DFT results

* borophosphosilicate glass with three B and two P to 14 Si (modelled as Si28B6P4O75), reaction P-O + H2O → P-OH + H-O of one molecule with one P-O bond, at one 1.58 Å bond picked for a low product, with the attacked P bonded to 4 O, and the leaving O to 1 P and 1 Si at an angle of 122° to the bond, at the transition state: r²SCAN+rVV10 (remark: the glass is a bond-switching model; other bonds change too) net charge on the attacked P by Bader partitioning 3.71 e, atoms-in-molecules (AIM) net charge of the leaving oxygen -1.48 e, partial charge (Bader) on the molecule's O -1.35 e, Bader charge of the transferred hydrogen 0.66 e